First-principles data

crystal	case	theory	remark	energy of the adsorbed products relative to the separated reactants [eV]
β-Si₃N₄(0001) surface with OH and NH densities of 6.0 and 6.0 nm⁻², respectively	reaction N-H* + Ru(C6H6)(chd) → N-Ru(chd)(C6H6·H)* (Ru(C6H6)(chd) = (benzene)(1,3-cyclohexadiene)ruthenium), lateral cell area: 1.50 nm²	r2SCAN+rVV10	not checked against measurements; other bonds change too; the path runs on past a lower product; the slab has a lower form	2.38